DFT results

When Ga-substituted wurtzite Al0.67Sc0.33N (16.7% cation-site substitution) ((0001)-oriented film at +1% biaxial strain, single Al24Sc16Ga8N48 special quasirandom structure) is calculated with r2SCAN+rVV10, the calculated density is 3.816 g cm⁻³, the effective polar-mode frequency perpendicular to the c-axis is 584 cm-1 and the effective frequency of polar phonons polarised along c is 463 cm-1.
We ran r2SCAN+rVV10 on polar orthorhombic (Pca21) Hf0.5Zr0.5O2 with Ca on 3.12% of the cation sites and compensating vacancies on 1.56% of the O sites ((001) film at +2% biaxial strain, one quasi-random Zr16Hf15CaO63 cell) and found that its calculated density is 7.769 g cm⁻³ and its effective frequency of the polar phonons is 282 cm-1.
When randomly distributed W vacancies in tungsten silicide in I4/mmm, #139 (W-site fraction 17%, overall site fraction 5.8/100) is calculated with PBEsol, the theoretical density is 8.75 g cm⁻³ and the (V − V_perfect)/V_perfect at equal number of lattice sites (uncertainty ≥ 0.5 pp) is -1.5 %.
When site-exchange disorder in nickel disilicide in Fm-3m, #225 (long-range order parameter S = 0.74, with 1 fully ordered and 0 fully disordered) is calculated with PBEsol, the theoretical density is 4.78 g cm⁻³ and the (V − V_perfect)/V_perfect at equal number of lattice sites (uncertainty ≥ 0.5 pp) is 1.8 %.